Calculations on monoclinic Si₃Ge₃N₈ (space group Pm, #6) with LDA yield a mean atomic volume of 11.3 Å³ per atom.

With PBE, we obtain for monoclinic SnTiO₄ (space group P2₁/c, #14) a mean atomic volume of 10.8 Å³ per atom.